Computed values

We ran LAK on r2SCAN geometries on a Zn atom (bonded to 4 O; 3.08 Å from the defect) at an O vacancy holding two H (charge +2; as one H on metal and a hydroxyl; the missing O was bonded to 3 In and 1 Zn; nearest metals Zn at 2.1 Å, In at 2.1 Å, In at 2.2 Å, In at 2.7 Å and Zn at 2.8 Å) in amorphous oxide of In and Zn in the atomic ratio 1:3 (remark: such values missed their lab check; a learned potential made the glass) and found that its ⁶⁷Zn NMR quadrupolar coupling parameter C_Q is 31.6 MHz.